Calculated properties

## bixbyite In2O3 [Ia-3], Mg on In's site next to Si on In's site, charge +1, spin 1/2, on the In site with 6 O at a mean 2.18 Å and the In site with 6 O at a mean 2.19 Å, about C1 symmetry, nucleus: In with 6 O at 2.13 to 2.34 Å, 2.13 Å from the atom with the most spin
HSE06 results
remark: a lower, rearranged state exists
¹¹⁵In nuclear quadrupole coupling constant: 73.6 MHz
EFG asymmetry parameter η: 0.62
atomic spin population (Voronoi partitioning): -0.009 electrons
s contribution to the site's PAW-sphere spin magnetisation: -0.005 electrons
atomic p spin population ρ_p (PAW sphere): -0.008 electrons
integrated d spin density inside the atomic PAW sphere: -0.001 electrons